First-principles data

Task: estimate the r2SCAN ΔSCF result for an In atom (with a share of the trapped electrons; neighbours O at 2.12, 2.14 and 2.34 Å; nearest metal Zn at 2.82 Å; 1.46 Å from the defect) at an O vacancy (charge 0; the missing O was bonded to 2 In and 2 Zn; nearest metals In at 1.5 Å, Zn at 2.3 Å, In at 2.3 Å, Zn at 3.3 Å and Ga at 3.4 Å) in reduced-density amorphous InGaZnO4 (ρ = 5.24 g cm⁻³) (remark: not checked against measurements; a learned potential made the glass).
Answer: ΔBE(In 3d) relative to the In mean in the defect-free film 0.04 eV